## Cl substituting for Ni at the Σ5 (210)[001] symmetric tilt grain boundary in fluorite NiSi2, substituting for Ni 1.3 Å from the boundary plane, one solute atom per 1.30 nm²
DFT (r2SCAN) results
remark: not checked against measurements; the solute relaxes over 1 Å off that site
solute segregation energy, referenced to a substitutional site in bulk NiSi₂ (negative values favour segregation): -2.45 eV